formula & system & method & remark & Franck–Condon (vertical) transition level from charge +3 to +2, above E$_v$ of a-InGaZn$_4$O$_7$ [eV] & reorganization energy in the final charge state, q = +3 → +2 [eV] & mass-weighted distortion ΔQ (+3/+2) [amu^½ Å] \\
\hline
N_O defect near the interface between amorphous Al$_2$O$_3$ and the amorphous InGaZn$_4$O$_7$ beneath it & 0.0 Å from interface 1 in a-Al$_2$O$_3$, coordinated by 2 Al and 2 Zn & HSE06 & one site in one model; the glass itself may hold the carrier; a lower electronic state wasn't relaxed; includes a wider rearrangement of the stack; this method missed its lab check & 2.22 & 1.57 & 3.3 \\